Calculated properties

- Pt6Ga8Ge (R-3), (0001) facet, 10.5 Å thick layer: PBEsol surface energy per unit area 1.23 J/m^2